Computed values

formula	case	method	remark	result
a-InGaZnO4 at a low density of 5.53 g/cm³	O atom (bonded to 3 In and 1 Ga; to 2 In and 2 Ga without the defect; 3.97 Å from the defect) at interstitial H (charge +1; as a hydroxyl; nearest metals In at 2.6 Å, In at 2.7 Å, Zn at 2.8 Å, Zn at 3.0 Å and In at 3.1 Å)	r2SCAN meta-GGA	not checked against measurements; a learned potential made the glass; without the cell's charged background, about 0.2 eV higher per unit of positive charge; with the core hole its sign may differ	O 1s binding energy shift without final-state effects, relative to the O average in the defect-free film 0.33 eV; initial-state contribution to the O 1s binding energy shift, referenced to the same atom with no defect present -0.15 eV
indium zinc oxide (amorphous, 1 In per 1 Zn)	O atom (neighbours In at 2.11 Å (which has 5 O), In at 2.30 Å (6 O), In at 2.31 Å (6 O), Zn at 2.45 Å (5 O)), no defects, quench #2	r2SCAN meta-GGA	not checked against measurements; a learned potential made the glass	O 1s binding energy shift without final-state effects, relative to the O average in the defect-free film -0.16 eV
amorphous Ga2O3 (a-Ga2O3)	O atom (bonded to 3 Ga; 2.49 Å from the defect) at interstitial H (charge -1; as H on metal; nearest metals Ga at 1.6 Å, Ga at 2.1 Å, Ga at 2.8 Å, Ga at 2.8 Å and Ga at 3.5 Å)	r2SCAN meta-GGA	not checked against measurements; a learned potential made the glass; usually not the lowest form at this charge; without the cell's charged background, about 0.2 eV higher per unit of positive charge; with the core hole its sign may differ	O 1s binding energy shift without final-state effects, relative to the O average in the defect-free film -0.31 eV; initial-state contribution to the O 1s binding energy shift, referenced to the same atom with no defect present -0.26 eV
amorphous InGaZnO_x (In/Ga/Zn molar ratio 1/3/2)	O atom (bonded to 1 In and 2 Ga; 3.97 Å from the defect) at interstitial H (charge +1; as a hydroxyl; nearest metals Ga at 2.4 Å, Zn at 2.6 Å, In at 2.6 Å, Ga at 2.7 Å and Zn at 2.9 Å)	r2SCAN meta-GGA	not checked against measurements; a learned potential made the glass; without the cell's charged background, about 0.2 eV higher per unit of positive charge; with the core hole its sign may differ	O 1s binding energy shift without final-state effects, relative to the O average in the defect-free film 0.28 eV; initial-state contribution to the O 1s binding energy shift, referenced to the same atom with no defect present 0.05 eV
amorphous InGaZnO_x (In/Ga/Zn molar ratio 2/1/1)	O atom (bonded to 2 In and 1 Ga; 3.27 Å from the defect) at interstitial H (charge +1; as a hydroxyl; nearest metals In at 2.6 Å, Ga at 2.6 Å, In at 2.7 Å, Ga at 2.8 Å and In at 2.8 Å)	r2SCAN meta-GGA	not checked against measurements; a learned potential made the glass; without the cell's charged background, about 0.2 eV higher per unit of positive charge; with the core hole its sign may differ	O 1s binding energy shift without final-state effects, relative to the O average in the defect-free film -0.80 eV; initial-state contribution to the O 1s binding energy shift, referenced to the same atom with no defect present -0.01 eV
amorphous InGaZnO_x (In/Ga/Zn molar ratio 3/1/2)	O atom (bonded to 3 In and 1 Ga; to 2 In and 1 Ga without the defect; 2.49 Å from the defect) at interstitial H (charge -1; as H on metal; nearest metals Zn at 1.7 Å, In at 1.9 Å, Ga at 2.4 Å, Zn at 3.2 Å and In at 3.3 Å)	r2SCAN meta-GGA	not checked against measurements; a learned potential made the glass; usually not the lowest form at this charge; without the cell's charged background, about 0.2 eV higher per unit of positive charge; with the core hole its sign may differ	O 1s binding energy shift without final-state effects, relative to the O average in the defect-free film 0.38 eV; initial-state contribution to the O 1s binding energy shift, referenced to the same atom with no defect present -0.08 eV
amorphous InGaZnO_x (In/Ga/Zn molar ratio 4/2/3)	O atom (bonded to 1 In and 2 Ga; 2.03 Å from the defect) at interstitial H (charge -1; as a hydroxyl; nearest metals Zn at 2.6 Å, In at 2.6 Å, In at 2.7 Å, Ga at 2.8 Å and Ga at 3.1 Å)	r2SCAN meta-GGA	not checked against measurements; a learned potential made the glass; it may ionize in a larger cell; metals trap two of the electrons, and in HSE06 such forms are almost never as stable as charge +1; without the cell's charged background, about 0.2 eV higher per unit of positive charge; with the core hole its sign may differ	O 1s binding energy shift without final-state effects, relative to the O average in the defect-free film 0.42 eV; initial-state contribution to the O 1s binding energy shift, referenced to the same atom with no defect present 0.22 eV
indium gallium oxide (amorphous, 3 In per 1 Ga)	O atom (neighbours Ga at 1.82 Å (which has 4 O), In at 2.05 Å (5 O), In at 2.22 Å (7 O); 2.52 Å from the defect) at an O vacancy holding two H (charge 0; as two H on metals; the missing O was bonded to 1 In and 2 Ga; nearest metals Ga at 1.8 Å, In at 2.2 Å, Ga at 2.5 Å, Ga at 2.9 Å and Ga at 3.5 Å)	r2SCAN meta-GGA	not checked against measurements; a learned potential made the glass; with the core hole its sign may differ	O 1s binding energy shift without final-state effects, relative to the O average in the defect-free film -0.34 eV; initial-state contribution to the O 1s binding energy shift, referenced to the same atom with no defect present -0.80 eV